Computed values

r²SCAN with semicore states predicts that a Ga atom (bonded to 4 O at 1.84 to 1.93 Å) in amorphous InGaZnO4 quenched at 270 K/ps (non-defective cell, melt-quench realization 3) (remark: such values missed their lab check; a learned potential made the glass) has a quadrupole coupling C_Q of ⁷¹Ga of 25.4 MHz.